- CuZn2GaTe4 in I-42m: Boltzmann equation in r²SCAN+rVV10 share of the lattice thermal conductivity that is tunnelling between modes at 300 K by the Boltzmann equation in r2SCAN 1.07 %, ratio of the lattice thermal conductivity in r2SCAN with dispersion forces at 300 K in the best direction to that in the worst 1.01, lattice thermal conductivity in r2SCAN with dispersion forces at 300 K in the worst direction 12.98 W/(m K), mean width of the phonons, as a share of their frequency, in r2SCAN with dispersion forces at 300 K 1.0 %, mean lattice thermal conductivity at 300 K by the Boltzmann equation in r2SCAN 13.06 W/(m K)
- monoclinic Hg2ZnSe3 in No. 9: Boltzmann equation in r²SCAN share of the lattice thermal conductivity that is tunnelling between modes at 300 K by the Boltzmann equation in r2SCAN 22.31 %, mean width of the phonons, as a share of their frequency, at 300 K by the Boltzmann equation in r2SCAN 7.08 %
- tetragonal ordered MgSn0.5Si0.5As2 in No. 82: Boltzmann equation in r²SCAN share of the lattice thermal conductivity that is tunnelling between modes at 300 K by the Boltzmann equation in r2SCAN 0.38 %, ratio of the lattice thermal conductivity in r2SCAN at 300 K in the best direction to that in the worst 1, lattice thermal conductivity in r2SCAN at 300 K in the worst direction 14.44 W/(m K), mean width of the phonons, as a share of their frequency, in r2SCAN at 300 K 0.6 %, mean lattice thermal conductivity at 300 K by the Boltzmann equation in r2SCAN 14.46 W/(m K)
- tetragonal ordered In0.5Al0.5Sb in No. 115: Boltzmann equation in r²SCAN+rVV10 share of the lattice thermal conductivity that is tunnelling between modes at 300 K by the Boltzmann equation in r2SCAN 0.28 %, ratio of the lattice thermal conductivity in r2SCAN with dispersion forces at 300 K in the best direction to that in the worst 1.26, lattice thermal conductivity in r2SCAN with dispersion forces at 300 K in the worst direction 13.75 W/(m K), mean width of the phonons, as a share of their frequency, in r2SCAN with dispersion forces at 300 K 0.6 %, mean lattice thermal conductivity at 300 K by the Boltzmann equation in r2SCAN 16.18 W/(m K)
- monoclinic SrAlTaO5 in No. 15: Boltzmann equation in r²SCAN share of the lattice thermal conductivity that is tunnelling between modes at 300 K by the Boltzmann equation in r2SCAN 9.27 %, ratio of the lattice thermal conductivity in r2SCAN at 300 K in the best direction to that in the worst 1.82, lattice thermal conductivity in r2SCAN at 300 K in the worst direction 3.22 W/(m K), mean width of the phonons, as a share of their frequency, in r2SCAN at 300 K 2.3 %, mean lattice thermal conductivity at 300 K by the Boltzmann equation in r2SCAN 4.38 W/(m K)
- elpasolite Rb2NaAlF6 in Fm-3m: Boltzmann equation in r²SCAN share of the lattice thermal conductivity that is tunnelling between modes at 300 K by the Boltzmann equation in r2SCAN 6.13 %, ratio of the best direction's lattice thermal conductivity to the worst's at 300 K by the Boltzmann equation in r2SCAN 1.00, lattice thermal conductivity in its worst direction at 300 K by the Boltzmann equation in r2SCAN 2.93 W/(m K), mean width of the phonons, as a share of their frequency, at 300 K by the Boltzmann equation in r2SCAN 3.93 %, mean lattice thermal conductivity in r2SCAN at 300 K 2.93 W/(m K)
- hexagonal CaSc9ZrO15(BO3) in No. 176: Boltzmann equation in r²SCAN share of the lattice thermal conductivity that is tunnelling between modes at 300 K by the Boltzmann equation in r2SCAN 34.48 %, ratio of the best direction's lattice thermal conductivity to the worst's at 300 K by the Boltzmann equation in r2SCAN 1.57, lattice thermal conductivity in its worst direction at 300 K by the Boltzmann equation in r2SCAN 2.26 W/(m K), mean width of the phonons, as a share of their frequency, in r2SCAN at 300 K 3.0 %, mean lattice thermal conductivity in r2SCAN at 300 K 2.69 W/(m K)
- monoclinic Sc2GeTe4 in No. 12: Boltzmann equation in r²SCAN+rVV10 share of the lattice thermal conductivity that is tunnelling between modes at 300 K by the Boltzmann equation in r2SCAN 14.44 %, ratio of the best direction's lattice thermal conductivity to the worst's at 300 K by the Boltzmann equation in r2SCAN 1.30, lattice thermal conductivity in its worst direction at 300 K by the Boltzmann equation in r2SCAN 1.05 W/(m K), mean width of the phonons, as a share of their frequency, at 300 K by the Boltzmann equation in r2SCAN 4.21 %, mean lattice thermal conductivity in r2SCAN with dispersion forces at 300 K 1.17 W/(m K)
- tetragonal BaInAlTe4 in No. 125: Boltzmann equation in r²SCAN share of the lattice thermal conductivity that is tunnelling between modes at 300 K by the Boltzmann equation in r2SCAN 4.92 %, ratio of the best direction's lattice thermal conductivity to the worst's at 300 K by the Boltzmann equation in r2SCAN 1.69, lattice thermal conductivity in its worst direction at 300 K by the Boltzmann equation in r2SCAN 1.28 W/(m K), mean width of the phonons, as a share of their frequency, at 300 K by the Boltzmann equation in r2SCAN 1.50 %, mean lattice thermal conductivity in r2SCAN at 300 K 1.6 W/(m K)
- tetragonal ordered Mg0.5Hg0.25Cd0.25Se in No. 121: Boltzmann equation in r²SCAN+rVV10 share of the lattice thermal conductivity that is tunnelling between modes at 300 K by the Boltzmann equation in r2SCAN 5.80 %, ratio of the lattice thermal conductivity in r2SCAN with dispersion forces at 300 K in the best direction to that in the worst 1.72, lattice thermal conductivity in r2SCAN with dispersion forces at 300 K in the worst direction 1.28 W/(m K), mean width of the phonons, as a share of their frequency, in r2SCAN with dispersion forces at 300 K 2.5 %, mean lattice thermal conductivity at 300 K by the Boltzmann equation in r2SCAN 1.90 W/(m K)
- hexagonal Mg8ZnN6 in No. 193: Boltzmann equation in r²SCAN share of the lattice thermal conductivity that is tunnelling between modes at 300 K by the Boltzmann equation in r2SCAN 11.02 %, ratio of the best direction's lattice thermal conductivity to the worst's at 300 K by the Boltzmann equation in r2SCAN 1.44, lattice thermal conductivity in its worst direction at 300 K by the Boltzmann equation in r2SCAN 5.82 W/(m K), mean width of the phonons, as a share of their frequency, at 300 K by the Boltzmann equation in r2SCAN 2.73 %, mean lattice thermal conductivity at 300 K by the Boltzmann equation in r2SCAN 6.67 W/(m K), mean lattice thermal conductivity in r2SCAN at 300 K in grains of 50 nm 3.9 W/(m K)
- FeTa2O6 in P42/mnm: Boltzmann equation in r²SCAN share of the lattice thermal conductivity that is tunnelling between modes at 300 K by the Boltzmann equation in r2SCAN 10.82 %, mean width of the phonons, as a share of their frequency, at 300 K by the Boltzmann equation in r2SCAN 3.24 %
- orthorhombic In5P3S3 in No. 25: Boltzmann equation in r²SCAN+rVV10 share of the lattice thermal conductivity that is tunnelling between modes at 300 K by the Boltzmann equation in r2SCAN 1.52 %, ratio of the best direction's lattice thermal conductivity to the worst's at 300 K by the Boltzmann equation in r2SCAN 2.39, lattice thermal conductivity in its worst direction at 300 K by the Boltzmann equation in r2SCAN 3.52 W/(m K), mean width of the phonons, as a share of their frequency, at 300 K by the Boltzmann equation in r2SCAN 1.21 %, mean lattice thermal conductivity at 300 K by the Boltzmann equation in r2SCAN 5.61 W/(m K), mean lattice thermal conductivity in r2SCAN with dispersion forces at 300 K in grains of 20 nm 1.878 W/(m K)
- ZnInPS in R3m: Boltzmann equation in r²SCAN share of the lattice thermal conductivity that is tunnelling between modes at 300 K by the Boltzmann equation in r2SCAN 0.55 %, ratio of the best direction's lattice thermal conductivity to the worst's at 300 K by the Boltzmann equation in r2SCAN 1.22, lattice thermal conductivity in its worst direction at 300 K by the Boltzmann equation in r2SCAN 12.29 W/(m K), mean width of the phonons, as a share of their frequency, at 300 K by the Boltzmann equation in r2SCAN 2.02 %, mean lattice thermal conductivity at 300 K by the Boltzmann equation in r2SCAN 13.21 W/(m K)
- AgZn2BO4 in I-42m: Boltzmann equation in r²SCAN share of the lattice thermal conductivity that is tunnelling between modes at 300 K by the Boltzmann equation in r2SCAN 3.11 %, ratio of the best direction's lattice thermal conductivity to the worst's at 300 K by the Boltzmann equation in r2SCAN 1.38, lattice thermal conductivity in its worst direction at 300 K by the Boltzmann equation in r2SCAN 5.32 W/(m K), mean width of the phonons, as a share of their frequency, at 300 K by the Boltzmann equation in r2SCAN 1.99 %, mean lattice thermal conductivity in r2SCAN at 300 K 6.65 W/(m K)
- orthorhombic In4Te3 in No. 58: Boltzmann equation in r²SCAN+rVV10 share of the lattice thermal conductivity that is tunnelling between modes at 300 K by the Boltzmann equation in r2SCAN 17.00 %, ratio of the best direction's lattice thermal conductivity to the worst's at 300 K by the Boltzmann equation in r2SCAN 1.84, lattice thermal conductivity in its worst direction at 300 K by the Boltzmann equation in r2SCAN 0.49 W/(m K), mean width of the phonons, as a share of their frequency, at 300 K by the Boltzmann equation in r2SCAN 3.60 %, mean lattice thermal conductivity in r2SCAN with dispersion forces at 300 K 0.67 W/(m K)
- tetragonal In2GeS in No. 122: Boltzmann equation in r²SCAN share of the lattice thermal conductivity that is tunnelling between modes at 300 K by the Boltzmann equation in r2SCAN 1.53 %, ratio of the best direction's lattice thermal conductivity to the worst's at 300 K by the Boltzmann equation in r2SCAN 1.04, lattice thermal conductivity in its worst direction at 300 K by the Boltzmann equation in r2SCAN 7.86 W/(m K), mean width of the phonons, as a share of their frequency, at 300 K by the Boltzmann equation in r2SCAN 1.02 %, mean lattice thermal conductivity in r2SCAN at 300 K 8.06 W/(m K)
- tetragonal ordered Mg0.25Hg0.25Zn0.5Te in No. 121: Boltzmann equation in r²SCAN+rVV10 share of the lattice thermal conductivity that is tunnelling between modes at 300 K by the Boltzmann equation in r2SCAN 3.57 %, ratio of the best direction's lattice thermal conductivity to the worst's at 300 K by the Boltzmann equation in r2SCAN 1.30, lattice thermal conductivity in its worst direction at 300 K by the Boltzmann equation in r2SCAN 1.83 W/(m K), mean width of the phonons, as a share of their frequency, at 300 K by the Boltzmann equation in r2SCAN 1.95 %, mean lattice thermal conductivity in r2SCAN with dispersion forces at 300 K 2.2 W/(m K)
- 1T-HfSe2 in No. 164: Boltzmann equation in r²SCAN+rVV10 share of the lattice thermal conductivity that is tunnelling between modes at 300 K by the Boltzmann equation in r2SCAN 0.84 %, ratio of the best direction's lattice thermal conductivity to the worst's at 300 K by the Boltzmann equation in r2SCAN 5.18, lattice thermal conductivity in its worst direction at 300 K by the Boltzmann equation in r2SCAN 2.22 W/(m K), mean width of the phonons, as a share of their frequency, at 300 K by the Boltzmann equation in r2SCAN 2.76 %, mean lattice thermal conductivity in r2SCAN with dispersion forces at 300 K 8.39 W/(m K)
- spinel CdAl2S4 in No. 227: Boltzmann equation in r²SCAN share of the lattice thermal conductivity that is tunnelling between modes at 300 K by the Boltzmann equation in r2SCAN 7.00 %, ratio of the best direction's lattice thermal conductivity to the worst's at 300 K by the Boltzmann equation in r2SCAN 1.00, lattice thermal conductivity in its worst direction at 300 K by the Boltzmann equation in r2SCAN 7.33 W/(m K), mean width of the phonons, as a share of their frequency, at 300 K by the Boltzmann equation in r2SCAN 1.80 %, mean lattice thermal conductivity in r2SCAN at 300 K 7.3 W/(m K)
- K2NiF4-type Ba2SnO4: Boltzmann equation in r²SCAN share of the lattice thermal conductivity that is tunnelling between modes at 300 K by the Boltzmann equation in r2SCAN 3.45 %, ratio of the best direction's lattice thermal conductivity to the worst's at 300 K by the Boltzmann equation in r2SCAN 1.33, lattice thermal conductivity in its worst direction at 300 K by the Boltzmann equation in r2SCAN 5.01 W/(m K), mean width of the phonons, as a share of their frequency, in r2SCAN at 300 K 2.3 %, mean lattice thermal conductivity in r2SCAN at 300 K 6.11 W/(m K)
- ferroelectric LiNbO3 in R3c: Boltzmann equation in r²SCAN share of the lattice thermal conductivity that is tunnelling between modes at 300 K by the Boltzmann equation in r2SCAN 10.13 %, ratio of the best direction's lattice thermal conductivity to the worst's at 300 K by the Boltzmann equation in r2SCAN 1.34, lattice thermal conductivity in r2SCAN at 300 K in the worst direction 4.12 W/(m K), mean width of the phonons, as a share of their frequency, at 300 K by the Boltzmann equation in r2SCAN 2.99 %, mean lattice thermal conductivity at 300 K by the Boltzmann equation in r2SCAN 4.59 W/(m K) [experiment: thermal conductivity 4.18 W/(m K)]
- monoclinic SrCoF5 in No. 14: Boltzmann equation in r²SCAN share of the lattice thermal conductivity that is tunnelling between modes at 300 K by the Boltzmann equation in r2SCAN 55.20 %, mean width of the phonons, as a share of their frequency, at 300 K by the Boltzmann equation in r2SCAN 5.93 %
- Ga2SiTe in I-42d: Boltzmann equation in r²SCAN share of the lattice thermal conductivity that is tunnelling between modes at 300 K by the Boltzmann equation in r2SCAN 1.00 %, ratio of the best direction's lattice thermal conductivity to the worst's at 300 K by the Boltzmann equation in r2SCAN 1.12, lattice thermal conductivity in r2SCAN at 300 K in the worst direction 10.9 W/(m K), mean width of the phonons, as a share of their frequency, at 300 K by the Boltzmann equation in r2SCAN 0.60 %, mean lattice thermal conductivity at 300 K by the Boltzmann equation in r2SCAN 11.79 W/(m K)
- LuBiO3 in R3c: Boltzmann equation in r²SCAN share of the lattice thermal conductivity that is tunnelling between modes at 300 K by the Boltzmann equation in r2SCAN 10.60 %, ratio of the best direction's lattice thermal conductivity to the worst's at 300 K by the Boltzmann equation in r2SCAN 1.01, lattice thermal conductivity in r2SCAN at 300 K in the worst direction 3.47 W/(m K), mean width of the phonons, as a share of their frequency, at 300 K by the Boltzmann equation in r2SCAN 4.10 %, mean lattice thermal conductivity at 300 K by the Boltzmann equation in r2SCAN 3.48 W/(m K)
- rhombohedral ErBiO3 in No. 161: Boltzmann equation in r²SCAN share of the lattice thermal conductivity that is tunnelling between modes at 300 K by the Boltzmann equation in r2SCAN 10.34 %, ratio of the lattice thermal conductivity in r2SCAN at 300 K in the best direction to that in the worst 1.02, lattice thermal conductivity in r2SCAN at 300 K in the worst direction 3.44 W/(m K), mean width of the phonons, as a share of their frequency, in r2SCAN at 300 K 4.1 %, mean lattice thermal conductivity at 300 K by the Boltzmann equation in r2SCAN 3.46 W/(m K)
- orthorhombic ZnSiN2 in Pna21: Boltzmann equation in r²SCAN share of the lattice thermal conductivity that is tunnelling between modes at 300 K by the Boltzmann equation in r2SCAN 0.41 %, ratio of the best direction's lattice thermal conductivity to the worst's at 300 K by the Boltzmann equation in r2SCAN 1.18, lattice thermal conductivity in its worst direction at 300 K by the Boltzmann equation in r2SCAN 50.80 W/(m K), mean width of the phonons, as a share of their frequency, at 300 K by the Boltzmann equation in r2SCAN 0.75 %, mean lattice thermal conductivity at 300 K by the Boltzmann equation in r2SCAN 54.47 W/(m K), mean lattice thermal conductivity in r2SCAN at 300 K in grains of 20 nm 4.76 W/(m K)
- tetragonal ordered BeTe0.75Se0.25 in No. 115: Boltzmann equation in r²SCAN share of the lattice thermal conductivity that is tunnelling between modes at 300 K by the Boltzmann equation in r2SCAN 0.23 %, ratio of the best direction's lattice thermal conductivity to the worst's at 300 K by the Boltzmann equation in r2SCAN 1.46, lattice thermal conductivity in its worst direction at 300 K by the Boltzmann equation in r2SCAN 30.46 W/(m K), mean width of the phonons, as a share of their frequency, at 300 K by the Boltzmann equation in r2SCAN 0.35 %, mean lattice thermal conductivity in r2SCAN at 300 K 39.7 W/(m K)
- chalcopyrite CuBSe2: Boltzmann equation in r²SCAN share of the lattice thermal conductivity that is tunnelling between modes at 300 K by the Boltzmann equation in r2SCAN 2.65 %, ratio of the best direction's lattice thermal conductivity to the worst's at 300 K by the Boltzmann equation in r2SCAN 1.15, lattice thermal conductivity in its worst direction at 300 K by the Boltzmann equation in r2SCAN 6.91 W/(m K), mean width of the phonons, as a share of their frequency, at 300 K by the Boltzmann equation in r2SCAN 1.39 %, mean lattice thermal conductivity at 300 K by the Boltzmann equation in r2SCAN 7.24 W/(m K)
- monoclinic NaCdSbS3 in No. 15: Boltzmann equation in r²SCAN share of the lattice thermal conductivity that is tunnelling between modes at 300 K by the Boltzmann equation in r2SCAN 21.37 %, ratio of the best direction's lattice thermal conductivity to the worst's at 300 K by the Boltzmann equation in r2SCAN 1.49, lattice thermal conductivity in its worst direction at 300 K by the Boltzmann equation in r2SCAN 0.77 W/(m K), mean width of the phonons, as a share of their frequency, at 300 K by the Boltzmann equation in r2SCAN 4.64 %, mean lattice thermal conductivity in r2SCAN at 300 K 0.965 W/(m K)
- tetragonal Ba4In2O in No. 141: Boltzmann equation in r²SCAN share of the lattice thermal conductivity that is tunnelling between modes at 300 K by the Boltzmann equation in r2SCAN 22.90 %, mean width of the phonons, as a share of their frequency, at 300 K by the Boltzmann equation in r2SCAN 5.84 %
- orthorhombic BaZn2Si2O7 in No. 63: Boltzmann equation in r²SCAN share of the lattice thermal conductivity that is tunnelling between modes at 300 K by the Boltzmann equation in r2SCAN 11.00 %, ratio of the best direction's lattice thermal conductivity to the worst's at 300 K by the Boltzmann equation in r2SCAN 1.71, lattice thermal conductivity in its worst direction at 300 K by the Boltzmann equation in r2SCAN 1.98 W/(m K), mean width of the phonons, as a share of their frequency, in r2SCAN at 300 K 2.3 %, mean lattice thermal conductivity in r2SCAN at 300 K 2.76 W/(m K)